YClBr₂ [C2/m, monoclinic], Te incorporated on the Br sublattice, 1 in 16; r2SCAN+D3(BJ); calculated widest band gap in the vicinity of the Fermi level 2.034 eV; calculated gap between the highest occupied and lowest unoccupied levels 1.187 eV
zinc-blende HgTe; r2SCAN50; calculated widest band gap in the vicinity of the Fermi level 1.193 eV; calculated gap between the highest occupied and lowest unoccupied levels 1.193 eV; vs measured: band gap = 0.0 eV (zincblende, 298 K, zero-gap, direct)